At the r²SCAN level, phosphorus at the Σ9 (114)[1-10] symmetric tilt grain boundary in bcc molybdenum (one solute atom per 0.84 nm²) (remark: not checked against measurements) shows a segregation energy to the free surface, referenced to a substitutional solute in bulk Mo, most favourable site on either fracture surface (negative favours segregation) of -3.18 eV. At the r²SCAN level, Cu at the coincidence boundary between Mo (001) and TiN (001) (one solute atom per 0.79 nm², matched at 8:9 surface cells, rotated by 45°, TiN strained by -0.7% and -0.7%) (remark: not checked against measurements; an idealized interface, with no sites tried inside the TiN) shows a free-surface segregation energy in molybdenum, solute on the Mo fracture surface, referenced to a bulk substitutional site (negative if bound) of -1.59 eV.